First-principles data

compound  space group  case  method  remark  E_f [eV per atom]
MoSiC2  P63mc  -  r2SCAN  doubtful: it includes the strain energy of another functional's geometry  0.2
Ge2P2Te  -  2D sheet  PET-OMAD-S (machine-learned potential)  doubtful: it includes the strain energy of another functional's geometry  0.2
monoclinic Co2Ni2SiGe3  Pm  superlattice period 1 + 1  PBE  -  -0.3
trigonal Ta2NbVC2  P3m1  superlattice period 2 + 2  SevenNet-0 (machine-learned potential)  -  -0.5
HgZnS2  P63mc  -  PET-OMat-S (machine-learned potential)  -  -0.4
hexagonal NbPbS2  P63/mmc  -  SCAN  doubtful: it includes the strain energy of another functional's geometry  -1.0
orthorhombic HfGeSi2O8  Imm2  superlattice period 1 + 1  PBEsol  -  -2.6
tetragonal FeCoNi  I4mm  -  PBEsol  -  0.0
rhombohedral SnGe  R-3m  -  PBE  -  0.1
trigonal Ni2SnBi  P-3m1  superlattice period 4 + 4  PBEsol  -  -0.2
trigonal In4AlGaSb6  P3m1  superlattice period 2 + 2  PET-OMat-S (machine-learned potential)  -  -0.1
Ru4Zn2SnGe  P4/mmm  3 + 3 superlattice  PET-OMat-S (machine-learned potential)  -  0.0
trigonal WMoSe2S2  P3m1  superlattice period 4 + 4  LDA  -  -0.9
tetragonal Rb4KNaAu2O2  P4/mmm  superlattice period 2 + 2  SevenNet-l3i5 (machine-learned potential)  -  -0.7
trigonal Ga4SbAs3  P3m1  -  MS2  doubtful: it includes the strain energy of another functional's geometry  -0.3
tetragonal Mn6AgZnCN  P4mm  superlattice period 1 + 1  PBE  doubtful: it includes the strain energy of another functional's geometry  0.0
BaAs2  P6/mmm  -  LDA  doubtful: it includes the strain energy of another functional's geometry  -0.8
hexagonal Ni2MnFe  P-6m2  superlattice period 4 + 4  PBEsol  -  0.0
monoclinic CoNiAgCuSn4  P2/m  superlattice period 1 + 1  PW91  doubtful: it includes the strain energy of another functional's geometry  -0.1
orthorhombic Ti6AlInC2  Pmma  superlattice period 2 + 2  r2SCAN  doubtful: it includes the strain energy of another functional's geometry  -0.7
Pt2Ni2GeSi3  Pm  -  PBE  doubtful: it includes the strain energy of another functional's geometry  -0.5
Ag5CuInSn  Pm  2 + 2 superlattice  PBE  -  0.0
trigonal AgNiPdSn  P3m1  -  PBEsol  -  0.0
monoclinic HfZrTi2Ge4  P2/m  superlattice period 2 + 2  TPSS  doubtful: it includes the strain energy of another functional's geometry  -0.6